Formula	Space group	Case	experiment	Functional	Computed smallest direct gap [eV]
ordered Cd0.8Zn0.2Te	Imm2, No. 44	ε_biax = -3% in the (001) plane	Cd0.8Zn0.2Te (alloy, F-43m): optical gap 1.57 eV (300 K, transmission cut-on energy, optical transmission)	PBE	0.635